DFT results

Compound	System	Method	Remark	Result
monolayer h-BN	etch step F2(g) → F (near the surface, with no covalent bond to it) + F (on 1 B) (F2 breaking its F-F bond), 1.35 nm² cell	HSE06-D3(BJ)//r²SCAN+rVV10	a structure isn't fully relaxed; its electronic state is in doubt	computed thin-slab energy gap with the products still on the surface, taking surface states into account 0.50 eV
F-covered Si0.5Ge0.5(100) surface (2×1, 1 F on each dimer atom)	etch step (*Si)SiF3 + HF(g) → *SiH + SiF4(g) (HF breaking the last Si-Si back bond; once the site has reacted with 2 F2), at the Si that starts bonded to F at 1.56, F at 1.58, F at 1.59 and Si at 2.34 Å, whose 2.34 Å bond breaks, 1.22 nm² cell	HSE06-D3(BJ)//r²SCAN+rVV10	its k-points omit Γ, so the gap may be too wide; may include the relief of strain in an etched pit; one random arrangement of the alloy; other bonds change too	computed thin-slab E_gap incl. surface states after reaction and desorption of any volatile product 2.06 eV; vacuum-referenced energy of the slab's highest occupied state after reaction and desorption of any volatile product -7.41 eV; bottom of the slab's unoccupied states relative to vacuum at the end of the step, with any evolved gas removed -5.35 eV
H-Si(110) surface	reaction CH3(g) + H* → CH4(g) (abstraction by a radical) at a surface Si atom, 1.25 nm² cell	HSE06-D3(BJ)//r²SCAN+rVV10	its k-points omit Γ, so the gap may be too wide	computed energy gap of the unreacted thin slab including surface states 2.51 eV; pre-reaction HOMO level of the slab relative to E_vac -5.53 eV; E_LUMO − E_vac of the slab before reaction -3.03 eV; computed thin-slab band gap including surface states at the transition state 2.44 eV; computed energy gap of the reacted thin slab including surface states once any gaseous product has left 1.57 eV; E_HOMO − E_vac of the slab after the reaction step with any gaseous product removed -5.27 eV
β-Si3N4(0001) slab capped with 6.0 NH2/nm² and 6.0 NH/nm²	etch step (*N)2(*NH)SiBr + HF(g) → (*N)2SiBrF···*NH2 (HF adding across the Si-N back bond (to *NH)), 1.50 nm² cell	r²SCAN+rVV10	-	computed E_gap (thin slab, incl. surface states, before reaction) 3.93 eV; computed band gap of the thin slab at the transition state, including surface states 3.96 eV
α-quartz SiO2(0001) with a geminal silanol density of 9.7 nm⁻²	etch step (*O)2Si(OH)2 + H3PO4(g) → (*O)Si(OH)2(OPO(OH)2) + *OH (H3PO4 breaking the Si-O back bond), 1.44 nm² cell	HSE06-D3(BJ)//r²SCAN+rVV10	-	computed E_gap (thin slab, incl. surface states, before reaction) 7.64 eV; E_HOMO (slab, before reaction, vs. vacuum) -9.30 eV; vacuum-aligned LUMO level of the starting slab -1.66 eV; computed band gap of the thin slab at the transition state, including surface states 7.44 eV; computed thin-slab energy gap with the products still on the surface, taking surface states into account 7.44 eV
germanium (100) surface in the 2×1 reconstruction with one hydrogen atom at each end of every dimer	etch step (*Ge)2(*GeH)GeH + NH3(g) → (*Ge)(*GeH)GeH(NH2) + *GeH (NH3 breaking the Ge-Ge back bond), 1.28 nm² cell	HSE06-D3(BJ)//r²SCAN+rVV10	its k-points omit Γ, so the gap may be too wide	computed E_gap (thin slab, incl. surface states, before reaction) 1.75 eV; E_HOMO (slab, before reaction, vs. vacuum) -5.11 eV; vacuum-aligned LUMO level of the starting slab -3.36 eV; computed band gap of the thin slab at the transition state, including surface states 1.67 eV; computed thin-slab energy gap with the products still on the surface, taking surface states into account 1.79 eV
GaN(10-10) with all outermost Ga and N atoms singly capped by F and H respectively	etch step *NH + HCl(g) → Cl (on 1 Ga) + *NH-H (HCl splitting its H-Cl bond), 0.99 nm² cell	HSE06-D3(BJ)//r²SCAN+rVV10	-	computed E_gap (thin slab, incl. surface states, before reaction) 3.85 eV; E_HOMO (slab, before reaction, vs. vacuum) -8.71 eV; vacuum-aligned LUMO level of the starting slab -4.86 eV; computed band gap of the thin slab at the transition state, including surface states 3.86 eV; computed thin-slab energy gap with the products still on the surface, taking surface states into account 3.86 eV
pristine amorphous Al2O3	etch step HCl(g) → Cl (on 1 Al) + H (on 1 O) (HCl splitting its H-Cl bond, starting over Al and O), 1.11 nm² cell	HSE06-D3(BJ)//r²SCAN+rVV10	one patch of a glass that a learned potential made	computed E_gap (thin slab, incl. surface states, before reaction) 5.36 eV; E_HOMO (slab, before reaction, vs. vacuum) -8.05 eV; vacuum-aligned LUMO level of the starting slab -2.69 eV; computed thin-slab energy gap with the products still on the surface, taking surface states into account 5.39 eV
AlN(0001) with NH2 and NH3 coadsorbed on first-layer Al at fractional coverages of 0.75 and 0.25, respectively	etch step *Al + *NH2 + HF(g) → *Al-F + NH3(g) (HF turning NH2 into NH3), 1.00 nm² cell	HSE06-D3(BJ)//r²SCAN+rVV10	one edge is a state of the slab's back; the polar slab has an unscreened field	computed E_gap (thin slab, incl. surface states, before reaction) 3.42 eV; E_HOMO (slab, before reaction, vs. vacuum) -5.89 eV; vacuum-aligned LUMO level of the starting slab -2.47 eV; computed thin-slab E_gap incl. surface states after reaction and desorption of any volatile product 3.24 eV; vacuum-referenced energy of the slab's highest occupied state after reaction and desorption of any volatile product -5.90 eV; bottom of the slab's unoccupied states relative to vacuum at the end of the step, with any evolved gas removed -2.67 eV
clean InP(110) surface	reaction AsH3(g) → AsH2* + H* (dissociative adsorption; AsH2 goes to the In atom and H to the P atom) at two bonded surface atoms (bare In and bare P), 1.47 nm² cell	HSE06-D3(BJ)//r²SCAN+rVV10	its k-points omit Γ, so the gap may be too wide	computed energy gap of the unreacted thin slab including surface states 2.37 eV; pre-reaction HOMO level of the slab relative to E_vac -5.83 eV; E_LUMO − E_vac of the slab before reaction -3.46 eV; computed thin-slab band gap including surface states at the transition state 2.43 eV; computed E_LUMO − E_HOMO of the thin slab with the products on the surface (surface states counted) 2.42 eV
clean GaP(110) surface	reaction PH3(g) → PH2* + H* (dissociative adsorption; PH2 goes to the Ga atom and H to the P atom) at two bonded surface atoms (bare Ga and bare P), 1.25 nm² cell	HSE06-D3(BJ)//r²SCAN+rVV10	its k-points omit Γ, so the gap may be too wide	computed energy gap of the unreacted thin slab including surface states 2.34 eV; pre-reaction HOMO level of the slab relative to E_vac -6.03 eV; E_LUMO − E_vac of the slab before reaction -3.69 eV; computed thin-slab band gap including surface states at the transition state 2.40 eV; computed E_LUMO − E_HOMO of the thin slab with the products on the surface (surface states counted) 2.38 eV
pristine monoclinic ZrO2(001)	etch step HF(g) → F (on 1 Zr) + H (on 1 O) (HF splitting its H-F bond, starting over Zr and O), 1.07 nm² cell	HSE06-D3(BJ)//r²SCAN+rVV10	the surface is metastable, as it has a lower form	computed E_gap (thin slab, incl. surface states, before reaction) 5.05 eV; E_HOMO (slab, before reaction, vs. vacuum) -8.05 eV; vacuum-aligned LUMO level of the starting slab -3.00 eV; computed thin-slab energy gap with the products still on the surface, taking surface states into account 5.02 eV